At the r2SCANh level, CaAsH (#160) shows a computed energy gap of 1.27 eV.

According to r2SCAN-L, HfV2P (#63) (remark: doubtful: it includes the strain energy of another functional's geometry) has a ΔHf of -0.79 eV/atom.

At the DFT-HSE06 level, Sr2CuBi (#225) shows a crystallographic density Dx of 5.844 g/cm^3, a mean nearest-neighbor separation of 3.457 Å, a unit cell dimension a of 7.984 Å and an avg. distance from Cu to its 8 NNs of 3.457 Å.

According to DFT-PBEsol, Na2SrSeS (#164) (4 + 4 superlattice) has an electron band mass of 0.24 m₀.

According to SCAN+rVV10, Zr3N (#167) (remark: doubtful: it includes the strain energy of another functional's geometry) has a ΔHf of -1.09 eV/atom.

According to r2SCAN-L, CrB-type titanium monoboride has an average DOS within approximately ±0.4 eV of the Fermi level of 0.552 states/eV per atom.

According to DFT-r2SCAN, Hf2C (#227) has a volume per atom of 16.4 Å^3/atom.

According to DFT-PBEsol, AgAu2InBi2 (#115) has an average DOS within approximately ±0.4 eV of the Fermi level of 0.383 states/eV per atom.

According to DFT-PBEsol, BaSrCuO3 (Pmmn) (2 + 2 superlattice) has a volume per atom of 15.3 Å^3/atom.

According to DFT-PBEsol, Co3Ru3Al5Ge (#35) (1 + 1 superlattice) has an avg. distance from Ru to its 8 NNs of 2.547 Å.

At the DFT-PBEsol level, LuNiAl2 (#63) shows an average DOS within approximately ±0.4 eV of the Fermi level of 0.433 states/eV per atom.

According to PET-OMat-S (machine-learned potential), Hf3SnN (Cmcm) has a volume per atom of 17.8 Å^3/atom.

According to DFT (LDA), Na2TiAlTe4 (#164) (2 + 2 superlattice) has a computed energy gap of 0.00 eV.

At the OFR2 level, Sr2Ag2PBi (#156) shows a reflectance R at λ = 589 nm of 49.31 %, an index of refraction n for 589 nm light of 4.949, an extinction coefficient at 589 nm of 1.914, an index of refraction n for 193 nm light of 1.456 and an extinction coefficient at 193 nm of 1.798.

At the PBEsol+SOC level, hcp nickel (#194) shows a magnetic moment per atom of 0.63 μB/atom. As measured, Ni (Fm-3m) has a saturation moment per atom of 0.606 μB (extrapolated to 0 K).

At the DFT-HSE06 level, a nanosheet of PbAt2 shows a computed direct band gap of 3.116 eV.